Simulation summary

LaTiIr2Ga (I-4m2), (100) surface, 8.1 Å film
functional: DFT-PBEsol
surface energy per unit area: 1.62 J/m^2

Mg2HgZn2Se5 (I-4m2, tetragonal)
functional: PET-MAD-S 1.6 (machine-learned potential)
V/N: 25.5 A^3/atom

PtNiSb4 (P2/m), (110) surface, 12.6 Å film
functional: r2SCAN+rVV10
E_vac − EF: 4.79 eV

Sc6C2PSe3 (P-1, triclinic), neutral scandium vacancy (next to 2 C, 1 P and 3 Se), cell size N_atoms = 36
functional: DFT-r2SCAN
mean radial displacement of the defect's first coordination shell (positive outward): 0.098 angstrom
maximum atomic displacement in the host lattice: 0.262 angstrom

Sc10Ge4N3 (I4/mmm), neutral Ge vacancy (12-fold site), 34-atom cell, from the pure elements
functional: DFT (LDA)
remark: doubtful: it includes the strain energy of another functional's geometry
energy of formation: 4.01 eV

TiZn3 (P6_3/mmc, hexagonal), (0001) facet, thickness t = 6.4 Å
functional: MS0
E_vac − EF: 4.22 eV

K2CdAsH (P2_1/m, monoclinic), neutral cadmium self-interstitial, cell size N_atoms = 30
functional: DD-RSH-CAM
calculated largest energy gap near the Fermi level: 1.813 eV
calculated energy separation between the highest filled and lowest empty states: 1.813 eV

NbMo (Fd-3m, cubic)
functional: PET-OMat-S (machine-learned potential)
bulk modulus B: 211 GPa

Hf3TiTe8 (R-3m), sheet, 3 layers
functional: DFT-r2SCAN
E_vac − EF: 4.94 eV

Y5CN4 (R-3m, rhombohedral)
functional: DFT-PBEsol
V/N: 14.6 A^3/atom

Ag12InAl3 (P4/mmm, tetragonal)
functional: SG4
remark: doubtful
density of states within about 0.4 eV of the Fermi energy: 0.323 states/eV per atom

In3Al2P5 (C2/m, monoclinic), (010) facet, thickness t = 5.6 Å
functional: DFT-PBEsol
E_vac − EF: 4.59 eV